Calculated properties

We ran scalar-relativistic r2SCAN on an isolated pair of neutral Pd and Cd atoms (lowest electronic state found, classical scattering by the repulsive part of the potential, by centre-of-mass energy) (remark: not checked against measurements) and found that its momentum-transfer cross section (at 100 eV) is 5.25 Å², its momentum-transfer cross section (at 300 eV) is 3.37 Å², its momentum-transfer cross section (at 1000 eV) is 1.88 Å² and its momentum-transfer cross section (at 3000 eV) is 1.04 Å². When the reaction CH2C(CH2)OH* → CH2C(CH2)O* + H* on Cu(111) is calculated with optB88-vdW//rev-vdW-DF2 (remark: the same calculation in rev-vdW-DF2 missed its lab check), the activation barrier from the adsorbed reactant is 0.92 eV. We ran r2SCAN+rVV10 on wurtzite-structure ZnO with 4.17% cation-site occupancy by indium and 2.08% charge-compensating metal-site vacancies (unstressed single-domain crystal, disorder represented by a single Zn45In2O48 quasirandom cell) and found that its clamped-ion piezoelectric constant e33 is -0.64 C/m², its internal-strain part of the piezoelectric constant e33 is 2.54 C/m² and its clamped-ion elastic constant C33 is 302 GPa. When the Zr_B defect in c-BN (Δμ_i = 0 for all elements, relative to the elemental phases) is calculated with rev-vdW-DF2 with HSE06 band edges (remark: not converged with the cell's size; not checked against measurements), the formation energy with Fermi level in mid gap is 8.79 eV and the most stable charge with Fermi level in mid gap is 1 e. When gaseous SnClBr (name: bromochlorotin) is calculated with binary-encounter-Bethe (BEB) theory on Hartree-Fock orbitals with an ωB97M-V threshold (remark: not checked against measurements), the electron-impact ionization rate coefficient (Maxwellian electrons, kT = 2 eV) is 3.7e-16 m³/s, the electron-impact ionization rate coefficient (Maxwellian electrons, kT = 3 eV) is 3.1e-15 m³/s, the electron-impact ionization rate coefficient (Maxwellian electrons, kT = 5 eV) is 1.9e-14 m³/s and the electron-impact ionization rate coefficient (Maxwellian electrons, kT = 10 eV) is 9.2e-14 m³/s. We ran ωB97M(2)//PBE0-D3(BJ) on the gas-phase reaction Nb(N(CH3)2)5 → Nb(CH3NCH2)(N(CH3)2)3 + HN(CH3)2 (remark: the same calculation in ωB97M-V missed its lab check on main-group barriers) and found that its activation enthalpy at 298 K (one step) is 130.8 kJ/mol. We ran transition-state theory on ωB97M-V//r2SCAN+rVV10 on the reaction [CHO2]* + MoO2Cl2 → Cl* + [CHO2]MoO2Cl at a full inhibitor layer of HCOOH (bound by HCOOH + NH2* → CHO2* + NH3; 4.3 per nm²), less one molecule per cell, on a-Si3N4 surface bearing 4.3 NH2 groups and 4.3 NH groups per nm² (1.16 nm² supercell, gas pressure 10 Pa) (remark: not checked against measurements; an unconfirmed saddle; its edge-sharing tetrahedra may be unusually reactive; one patch of a glass that a learned potential made; the slab has a lower form; with estimated vibrations) and found that its log10 of the rate constant of the reaction from the adsorbed state in s⁻¹ (400 °C) is -0.9. We ran DFT-r2SCAN on a free-standing (110) slab, 3.11 nm thick, of intermetallic CuAl2 in #140 (29-layer slab, Al-terminated on both sides, outermost Al–Al interlayer spacing 1.35 Å before relaxation, transport along [001] at 300 K, projected onto atomic spheres) and found that its share of the ballistic conductance (layer 19 from the top, Cu) is 7.8 %, its share of the ballistic conductance (layer 20 from the top, Al) is 1.5 %, its share of the ballistic conductance (layer 21 from the top, Al) is 3.1 %, its share of the ballistic conductance (layer 22 from the top, Al) is 1.5 %, its share of the ballistic conductance (layer 23 from the top, Cu) is 7.6 % and its share of the ballistic conductance (layer 24 from the top, Al) is 1.6 %.